Task: estimate the HSE06 result for regular network Si-O bond near the interface of a-InGaZnO4 with an a-SiO2 overlayer (0.4 Å into the amorphous InGaZnO4 from interface 1, total charge 0, reaction: among the atoms of Si-O + a free H atom, a step that breaks In-O, In-O and Zn-O and forms In-O, Zn-O, Zn-O and O-H) (remark: one path at one site in one model; a more direct path may be much lower; not checked against measurements).
Answer: energy barrier from the initial state to the transition state 0.25 eV

Q: What does HSE06 give for an O vacancy near the interface of La-doped HfO2/SiO2 on Si(001) (0.2 Å into the amorphous HfO2 from interface 2, the first interface of SiO2 with HfO2, total charge 0, reaction: the O vacancy + H2 → 2 H on its cations) (remark: one path at one site in one model; the bonds that change differ from those named; not checked against measurements)?
A: The energy barrier from the initial state to the transition state is 0.29 eV, the energy of the transition state relative to the final state is 0.66 eV and the ΔE = E_final − E_initial is -0.37 eV.

Task: estimate the RPBE result for a regular Si-Si bond near the interface of nitrided SiO2 on Si(001) (1.2 Å into the Si from interface 1, total charge 0, reaction: Si-Si + HCl → Si-Cl + H-Si) (remark: one path at one site in one model; a route with other bond changes is lower; more than one step, with one saddle converged; not checked against measurements).
Answer: energy barrier from the initial state to the transition state 1.93 eV and energy of the transition state relative to the final state 1.46 eV

Task: estimate the HSE06 result for a threefold-coordinated Si atom with one dangling bond and three Si neighbours, near the interface between Si2N2O and Si(001) (1.0 Å into the Si from interface 2, total charge -1, reaction: Si-H → H in one of that atom's back bonds) (remark: one path at one site in one model; a carrier stays in the bands, so the reacting atoms have another charge; this method missed its lab check).
Answer: energy barrier from the initial state to the transition state 1.70 eV, energy of the transition state relative to the final state 0.27 eV and ΔE = E_final − E_initial 1.43 eV

Q: What does HISS give for an O vacancy near the interface of amorphous HfO2 on amorphous In3GaZn2O8 (6.0 Å into the amorphous HfO2 from interface 2, total charge +1, reaction: H in the O vacancy → the vacancy + H on a nearby anion) (remark: one path at one site in one model; may include a change elsewhere in the stack; not checked against measurements)?
A: The energy barrier from the initial state to the transition state is 3.04 eV.

Q: What does HISS give for a Si dangling bond with two Ge back bonds and one Si back bond near the interface between a HfO2/SiO2 stack and Si0.75Ge0.25(001) strained to the Si lattice constant (0.6 Å into the Si0.75Ge0.25 from interface 4, the lower (001) face of Si0.75Ge0.25 against SiO2, total charge +1, reaction: Si-H + H in a bond of the channel → bare Si + H2) (remark: one path at one site in one model; an end point may not be fully relaxed; the same calculation in HSE06 missed its lab check)?
A: The energy barrier from the initial state to the transition state is 0.88 eV.

Task: estimate the r²SCAN result for oxygen vacancy near the a-HfO2/a-In2O3 interface (0.3 Å into the amorphous In2O3 from interface 2, total charge +1, reaction: H in the O vacancy → the vacancy + H on a nearby anion) (remark: one path at one site in one model; not checked against measurements).
Answer: energy barrier from the initial state to the transition state 1.31 eV

Q: What does RPBE give for a Ga dangling bond (backed by two As and one O) near the interface of Al2O3 on Ga-terminated GaAs(001) (0.8 Å into the GaAs from interface 1, the upper cation-terminated (001) face of GaAs against Al2O3, total charge 0, reaction: Ga-H → H in one of that atom's back bonds) (remark: one path at one site in one model; not checked against measurements)?
A: The energy barrier from the initial state to the transition state is 1.60 eV, the energy of the transition state relative to the final state is 0.32 eV and the ΔE = E_final − E_initial is 1.28 eV.